According to r2SCAN+rVV10, a surface Hf atom (bonded to 6 O, and to Cl of the adsorbate; 1.0 Å below the adsorbate-free surface's top heavy atom; one of 2 alike) beside intact adsorbed MoO2Cl2 on clean monoclinic HfO2(-111) slab (coverage 0.76 × 10¹⁴ cm⁻²) has a shortest bond length Hf-O of 2.03 Å, a longest bond length Hf-O of 2.39 Å and a bond length Hf-Cl (to the adsorbate) of 2.58 Å.